DFT results

1. Mo1 Nb1 W1 [Fmm2], +3.6% (001) biaxial strain: DFT-r2SCAN near-Fermi-level density of states (DOS, window half-width ≈ 0.2 eV) 0.470 states/eV per atom, average Fermi velocity 7.847 10⁵ m/s